Calculations on Ga vacancy near the interface of coherently strained Al0.5Ga0.5N on GaN(0001) (in GaN, 6.2 Å from interface 1 (GaN (0001), Ga face, against Al0.5Ga0.5N), 4 N neighbours) with HSE06 (remark: one site in one model; this method missed its lab check) yield a defect transition level (-1/-2) above EV of Al0.5Ga0.5N of 2.29 eV, a (-1/-2) charge transition level below the CBM of Al0.5Ga0.5N of 1.86 eV, a defect transition level (-2/-3) above EV of GaN of 2.23 eV, a (-2/-3) charge transition level below the CBM of GaN of 0.98 eV, a defect transition level (-2/-3) above EV of Al0.5Ga0.5N of 2.70 eV and a (-2/-3) charge transition level below the CBM of Al0.5Ga0.5N of 1.45 eV.